According to PBEsol on HSE06 geometries, a nearest-neighbor S_O–S_O pair in zinc oxide (ZnO) (charge +1, spin 1/2, about Cs symmetry, nucleus: O with 4 Zn at 1.93 to 1.99 Å, 3.36 Å from the atom with the most spin, mean of 2 alike) (remark: this charge is never the stable one) has a ¹⁷O isotropic hyperfine coupling constant of -5.55 MHz, a ¹⁷O anisotropic HFCC A_aniso (A∥ = A_iso + 2A_aniso) of -6.93 MHz, a CQ(¹⁷O) of -0.56 MHz and a local spin population from Voronoi analysis of 0.043 electrons. At the RPBE//rev-vdW-DF2 level, the surface reaction CCHCHCCHC(ads) → CCHCHC(ads) + CHC(ads) on CO-covered Rh(111) (4.0 CO per nm²) (periodic surface cell of 1.01 square nanometres) shows a barrier height from the adsorbed reactant to the transition state of 1.44 eV, a reverse reaction barrier with respect to separately adsorbed products of 1.12 eV and a difference in gas-referenced transition-state energy between the covered and clean surfaces (covered − clean) of 0.13 eV. At the transition-state theory on r²SCAN+rVV10 level, a single Ti adatom on Al(110) (remark: this method missed its lab check on barriers; the adatom is metastable, as it's lower once it enters or rearranges the surface; the prefactor is assumed, and may be tenfold off) shows a per-path rate constant for adatom exchange with a surface atom at 25 °C of 6e+09 s⁻¹, a per-path rate constant for adatom exchange with a surface atom at 100 °C of 2.5e+10 s⁻¹, a per-path rate constant for adatom exchange with a surface atom at 250 °C of 1.3e+11 s⁻¹ and a per-path rate constant for adatom exchange with a surface atom at 400 °C of 3.1e+11 s⁻¹. According to r2SCAN, an ordered alloy with tantalum at a site fraction x = 1/16 on the tungsten sublattice of tungsten (W) (Im-3m, cubic) (W15Ta (Pm-3m), neutral cell, [100] uniaxial tension with lateral and shear stresses relaxed) has a lateral strain normal to both the tensile axis and [010] at 1% elongation of -0.3 %, a lateral strain normal to both the tensile axis and [010] at 2.5% elongation of -0.6 %, a lateral strain normal to both the tensile axis and [010] at 5% elongation of -1.3 %, a lateral strain normal to both the tensile axis and [010] at 7.5% elongation of -2.0 %, a lateral strain normal to both the tensile axis and [010] at 10% elongation of -2.7 % and a lateral strain normal to both the tensile axis and [010] at 12.5% elongation of -3.5 %. According to ωB97M-V/C-PCM//B3LYP-D4, OH⁻ cleavage of Si-C in SiF3-CH2Cl(aq), a cluster model of a low-κ film as made or after plasma (1 M etchant, 3 more waters treated explicitly, associative channel) (remark: this method missed its lab check; no saddle was found, so a constrained structure stands in for it; in ωB97M-V/SMD it lies below a neighboring minimum, so is no barrier from that side) has a Gibbs free energy of the first transition state (Si-O bond formation and H transfer) relative to the separated reactants at 25 °C of 31.8 kJ/mol. At the r²SCAN on HSE06 geometries level, a vacancy of Ga next to interstitial H in zinc-blende GaP (F-43m) (charge 0, spin 1, about C3v symmetry, nucleus: P with 1 H at 1.41 Å and 3 Ga at 2.36 Å, 3.94 Å from the atom with the most spin) (remark: the isotropic part lacks core polarization) shows an isotropic component of the phosphorus-31 hyperfine tensor of -7.13 MHz and an axial hyperfine parameter b of phosphorus-31 (with A∥ = a + 2b) of -0.96 MHz. According to ωB97X-D3(BJ), the transition state of the gas-phase ligand exchange Co(EtCp)2 + AlH3 → CoH(EtCp) + AlH2(EtCp) (quartet path, step 1 of 2) has an absolute value of the imaginary frequency of 55 cm⁻¹, a Hirshfeld charge of the first reactant fragment of 0.26 e and a spin density summed over the first reactant's atoms of 2.99. According to binary-encounter-Bethe (BEB) theory on G0W0 levels//ωB97X-D3(BJ), gaseous Cr(PF3)3 (name: tris(trifluorophosphine)chromium) (remark: not checked against measurements; a ground state's spin is unsure) has a total electron-impact ionization cross section Q_ion(8 eV) of 0.165 Å², a total electron-impact ionization cross section Q_ion(10 eV) of 0.699 Å², a total electron-impact ionization cross section Q_ion(12 eV) of 1.28 Å², a total electron-impact ionization cross section Q_ion(15 eV) of 2.34 Å², a total electron-impact ionization cross section Q_ion(20 eV) of 5.19 Å² and a total electron-impact ionization cross section Q_ion(30 eV) of 11.7 Å². According to r²SCAN with half a core hole, an O atom (neighbours Ga at 1.81 Å (which has 4 O), Ga at 1.91 Å (5 O), Zn at 1.99 Å (4 O)) in a-Ga-Zn-O (cation ratio Ga:Zn = 2:1) (defect-free, melt-quenched sample 4, broadened by 1 eV, energy scale aligned to the experimental peak of ZnO) (remark: such values missed their lab check; a learned potential made the glass) has an E_onset (O K-edge, σ = 0.25 Mb) of 532.52 eV, a spectral centroid Ec of the oxygen K-edge absorption in the range 528 to 548 eV of 539.38 eV, an energy position of peak 1 of 4 in the O K-edge X-ray absorption near-edge structure of 535.7 eV, an energy of the 2nd of 4 maxima in the oxygen K-edge X-ray absorption spectrum of 538.3 eV, an O K-edge XANES peak position (peak 3 of 4) of 542.1 eV and an O K-edge NEXAFS peak position (4th of 4) of 543.7 eV. According to TASK, V_N defect in the interface region of Al2O3 on Al0.25Ga0.75N(0001) (Al0.25Ga0.75N (000-1) N-face against Al2O3, interface 2, 0.9 Å into Al0.25Ga0.75N, site bonded to 1 Al + 3 Ga) (remark: one site in one model; a metastable level in HSE06; the same calculation in HSE06 missed its lab check) has a +2/+1 CTL relative to the Al0.25Ga0.75N VBM of 0.43 eV. At the CCSD(T)//ωB97X-D3(BJ) level, the homogeneous gas reaction WOCl4 + HBr → W(OH)BrCl4 (addition route) (remark: not checked against measurements) shows a 298 K reaction enthalpy of 48.5 kJ/mol. At the r²SCAN + one-dimensional multiphonon theory with HSE06 coupling level, a nearest-neighbor Li_i–S_O pair in α-quartz silica (P3_221, trigonal) (net spin moment: 0 μB for charge +1, 1 μB for charge 0) (remark: a lower electronic state was found; one charge is never the lowest (negative U); the pair isn't bound at some charges; one vibration describes it poorly; other routes probably dominate; such values missed their lab check badly, and real capture can be far faster) shows a direct multiphonon hole capture cross-section at 300 K, charge state 0 of 5.5e-22 cm².